Computed values

bare GaN(10-10), ordered monolayer of the thiol C2H6S (R-SH → RS* + H*, R = ethyl, H* on a surface anion) by optB88-vdW on rev-vdW-DF2 geometries (remark: this kind of calculation missed its lab check) => packing density with the lowest energy per molecule (out of 2.43, 3.04 and 4.06) 3.04 molecules/nm²
non-crystalline In–Ga–Zn oxide with [In]:[Ga]:[Zn] = 2:1:2, In atom (neighbours O at 2.05, 2.08, 2.09 and 2.09 Å; nearest metal Zn at 3.15 Å; 4.49 Å from the defect) at an O vacancy with one H 3.6 Å away (charge 0; as H on metal; the missing O was bonded to 1 In, 1 Ga and 1 Zn; the metals nearest to the vacant site are In at 1.9 Å, In at 2.0 Å, In at 2.1 Å, In at 3.3 Å and In at 3.8 Å) by HSE06 on r²SCAN geometries (remark: a learned potential made the glass; this form is never the stable one in HSE06) => net s spin on the atom (in its PAW sphere) 0.004 electrons, net p spin on the atom (in its PAW sphere) 0.002 electrons, net d spin on the atom (in its PAW sphere) 0.001 electrons
a-InGaO (In:Ga = 1:2), O atom (bonded to 3 Ga; 3.85 Å from the defect) at interstitial H (charge -1; as H on metal; nearest metals Ga at 1.7 Å, In at 2.1 Å, Ga at 2.5 Å, Ga at 3.1 Å and Ga at 3.4 Å) by HSE06 on r²SCAN geometries (remark: such values missed their lab check; a learned potential made the glass; usually not the lowest form at this charge) => quadrupole coupling C_Q of ¹⁷O 6.15 MHz
a-InZnO (In:Zn = 5:1), O atom (neighbours In at 2.07 Å (which has 5 O), In at 2.13 Å (5 O), In at 2.13 Å (5 O), In at 2.22 Å (5 O)), quenched structure 7, no defects, broadening of 1 eV, energy axis shifted so the ZnO peak matches experiment by r²SCAN with half a core hole (remark: not checked against measurements; a learned potential made the glass) => peak cross-section of the O K-edge absorption (1st of 3 peaks) 1.11 Mb, peak cross-section of the O K-edge absorption (2nd of 3 peaks) 0.75 Mb, peak cross-section of the O K-edge absorption (3rd of 3 peaks) 0.96 Mb